Computed values

Ca3Cu2Mg2P4 (P-3m1), Zn interstitial | the study of a defect (r2SCAN, against HSE06's band edges) | ΔE_f of the defect at midgap under optimal growth conditions for its formation 2.64 eV | midgap interstitial formation energy E_form relative to the elemental phase 2.53 eV